Computed values

We ran anisotropic Eliashberg theory in r2SCAN on La4Ir2I3 in P-3m1 and found that its superconducting temperature by anisotropic Eliashberg theory in r2SCAN is 1.0 K. We ran Boltzmann equation in r2SCAN+U on MgMn2Rh2O8 in Imm2 (remark: without scattering by spins) and found that its ratio of the best direction's lattice thermal conductivity to the worst's at 300 K by the Boltzmann equation in r2SCAN+U is 1.16, its lattice thermal conductivity in its worst direction at 300 K by the Boltzmann equation in r2SCAN+U is 38.41 W/(m K), its mean lattice thermal conductivity at 300 K by the Boltzmann equation in r2SCAN+U is 40.92 W/(m K) and its mean lattice thermal conductivity in r2SCAN+U at 300 K in grains of 20 nm is 6.75 W/(m K). We ran HSE06 on ZrP2Se6 in R3 and found that its calculated band gap is 2.26 eV. We ran HSE06 on SrIn12O19 in P63/mmc and found that its calculated least direct gap is 1.88 eV and its calculated band gap with spin-orbit coupling is 1.84 eV.